DFT results

LuAlTa2O8 in Imm2, on the lattice of ScAlTa2O8
functional: TASK
calculated band gap: 4.1 eV

K4H2ClBr in P2/m
functional: PBEsol+D3
bulk modulus: 14 GPa